| formula | symmetry | system | method | μn at 300 K from AMSET [cm²/(V s)] | thermoelectric power from AMSET for 10¹⁹ electrons/cm³ at 300 K [μV/K] | maximum n-type power factor at 300 K (AMSET) [μW/(cm K²)] |
|---|---|---|---|---|---|---|
| Sr16ZrGe15O48 | Fm-3m | temperature: 300, carriers: electrons, doping: 19 | AMSET in r²SCAN with spin-orbit coupling | 269 | -94 | 3.4 |
| In3AlO6 | R-3 | temperature: 300, carriers: electrons, doping: 19 | AMSET in r²SCAN with spin-orbit coupling | 341 | -113 | 3.7 |
| Cu2Mg28InAlO32 | Cmmm | temperature: 300, carriers: electrons, doping: 19 | AMSET in r²SCAN | 148 | -150 | 3.8 |
| CaBi2O6 | P-31m | temperature: 300, carriers: electrons, doping: 19 | AMSET in r²SCAN with spin-orbit coupling | 76 | -159 | 3.7 |
| Ag2GaBSe4 | I-4 | temperature: 300, carriers: electrons, doping: 19 | AMSET in r²SCAN with spin-orbit coupling | 442 | -95 | 6.8 |
| AgCd2AlTe4 | I-42m | temperature: 300, carriers: electrons, doping: 19 | AMSET in r²SCAN with spin-orbit coupling | 496 | -87 | 6.5 |